Computed values

Formula & Symmetry & Functional & Result \\
\hline
TiSi$_{3}$C$_{4}$ & P-4m2, tetragonal & PET-MAD-S 1.6 (machine-learned potential) & shear modulus (Hill average) 114.2 GPa; Young's modulus (Hill average) 287.9 GPa; elastic constant C11 429.2 GPa; elastic constant C12 29.55 GPa; elastic constant C13 137.5 GPa; elastic constant C33 335.9 GPa \\
WNi4 & I4/m & r2SCAN+rVV10 & density of states within about 0.4 eV of the Fermi level 0.955 states/eV per atom \\